According to PBEsol, the nickel interstitial in elemental silicon (charge state q = 0) (remark: rough, as an atom is too loosely held to be harmonic) has a stretching force constant between Ni and Si (the 3 nearest Si) of 4.3 eV/Å², a stretching force constant between Ni and Si (the 4th to 6th nearest Si) of 2.9 eV/Å² and a stretching force constant between Ni and Si (the 7th nearest Si) of -0.1 eV/Å².